formula	space group	method	volume per atom [Å³ per atom]
Ba6GaBiSb	P-6	r²SCAN	42.9